Calculations on a short-circuited Ag(111)/wurtzite AlN(0001)/Ag(111) capacitor (8 cation planes thick, fcc Ag strained to fit the film, abrupt single-domain model, at the interface that the polarization points toward) with r²SCAN+rVV10 (remark: not checked against measurements; the electrode is strained by up to 5.3%; an electrode reconstructed) yield a 2D density of Al(film)···Ag(electrode) close contacts of 20.6 per nm², a length of the shortest contact between aluminum in the film and silver in the electrode of 2.66 Å and a mean contact distance d(Al_film–Ag_electrode) of 2.79 Å.